First-principles data

## Sn₃Te₄ [R3̄m], neutral Teᵢ, 28 atoms per supercell
r2SCAN+rVV10 results
largest shift of a host atom: 0.318 Å

## Ag2Co2TeO6 [C2/m]
MACE-MPA-0 (machine-learned potential) results
volume: 15 Å³/atom

## ZrV₃Mo₂N₆ [P3m1], Cr_Mo (site 1 of 2), with 16.7% chromium
DFT-LDA results
density of states within about 0.4 eV of the Fermi level: 0.543 states/eV per atom

## Y4P3Se [I4/mmm], neutral P vacancy (site 1 of 2), 32-atom cell
r2SCAN meta-GGA results
mean outward shift of the defect site's first shell of neighbours: 0.060 Å
largest shift of a host atom: 0.079 Å

## Nb₆AlGaC₂ [Amm2]
WC results
remark: doubtful: it includes the strain energy of another functional's geometry
energy of formation: -0.5 eV/atom

## NbMoC₂ [P6̄2m]
r2SCAN meta-GGA results
energy of formation: -0.2 eV/atom

## RuNiGeSi [P21], (100) surface, 13.9 Å film
PET-OMat-S (machine-learned potential) results
surface energy: 1.7 J/m2

## (110)-oriented K₂NaZnF₆ surface [Fm3̄m], 11.7 Å slab
HSE06 hybrid DFT results
work function: 8.5 eV

## CrPd₃Au₂ [P2/m], vanadium replacing chromium, 1 out of 4
SevenNet-l3i5 (machine-learned potential) results
substitution energy: -0.2 eV

## LiTlSSe [I2₁2₁2₁]
r2SCAN meta-GGA results
energy of formation: -0.8 eV/atom

## (100)-oriented CrRh₂Co surface [I4/mmm], 5.6 Å slab
r2SCAN meta-GGA results
work function: 4.7 eV

## TiMo₆ [C2/m]
r2SCAN meta-GGA results
volume: 16 Å³/atom

## Li2Ba2ZrS5 [C2/m], (010) surface, 4.0 Å film
rVV10 results
ionization energy: 5.4 eV

## (100)-oriented CoPt₃Ni₂ surface [C2/m], 6.5 Å slab
PBEsol+SOC results
calculated band gap: 0.0 eV

## Ba6IrO2 [C2/m]
DFT (PBEsol) results
elastic Debye temperature: 113.9 K

## (110)-oriented antifluorite Mg₂Ge surface [Fm3̄m], 13.5 Å slab
MGGAC results
ionization energy: 4.3 eV

## BaPtAuAs₂ [Cmme], Sr_Ba, 1 out of 6
MACE-MPA-0 (machine-learned potential) results
substitution energy: 0.1 eV

## Si, Cl_Si, 1 out of 32
EV93 results
remark: doubtful: the moment doesn't fit the electron count, so bands are partly filled on this k-mesh
calculated gap between filled and empty levels: 0.000 eV

## ZrSn3SSe7 [P1]
r2SCAN+D3(BJ) results
lattice constant a: 3.800 Å
lattice constant b: 6.605 Å
lattice constant c: 12.92 Å

## RhPt₄Cu₇ [P3̄m1], Al_Pt (site 2 of 2), with 25% aluminum
AM05 results
density of states within about 0.4 eV of the Fermi level: 0.575 states/eV per atom

## ScNiAl₂, (001) thin film, ~13 Å thick, outermost Al replaced by Ga
HSE06 hybrid DFT results
work function: 4.2 eV

## HfNi4Al3 [P4/mmm]
rev-vdW-DF2 results
density of states within about 0.4 eV of the Fermi level: 0.525 states/eV per atom

## (100)-oriented Ta₈Nb₃ surface [C2/m], 7.7 Å slab
DFT (PBEsol) results
surface energy: 2.9 J/m2

## (112̄0)-oriented ordered BaS₀.₂₅Se₀.₇₅ surface [R3̄m], 11.5 Å slab
DFT-LDA results
calculated band gap: 1.6 eV